crystal  case  functional  remark  kinetic energy of the projectile (at 26 fs) [eV]  kinetic energy of the projectile (at 30.2 fs) [eV]  kinetic energy of the projectile (at 35.5 fs) [eV]  kinetic energy of the projectile (at 43.7 fs) [eV]  kinetic energy of the projectile (at 61.8 fs) [eV]  kinetic energy of the projectile (at 80.1 fs) [eV]
Si(100)-(2×1) surface with all dimers doubly occupied by F (one per dimer atom)  one impact of a neutral 50 eV Ar atom, incident at 75° from the normal, on a line that passes 1.24 Å from F 1.5 Å above the top and 0.74 Å from F 1.5 Å above the top, slab at 0 K, depths below the host's highest atom, negative above it  r2SCAN molecular dynamics  one trajectory, not a mean  49.64  47.90  42.40  42.44  41.48  42.52